Simulation summary

SevenNet-0 (machine-learned potential) run on Ag₄InSn [#38] finished: highest zone-centre vibration of the computed cell = 128.4 cm⁻¹, energy of mixing from Ag2In and Ag2Sn in the Cmcm structure = -1.915 meV/atom
MACE-MPA-0 (machine-learned potential) run on LaCrO3 [R-3c] (remark: not the ground state) finished: highest zone-centre vibration of the computed cell = 640.3 cm⁻¹
r²SCAN+D3(BJ)-ATM run on LiMgRbSe₂ [#119] finished: highest zone-centre vibration of the computed cell = 430.5 cm⁻¹
PBEsol+D3 run on HgSe [#136] finished: highest zone-centre vibration of the computed cell = 209.9 cm⁻¹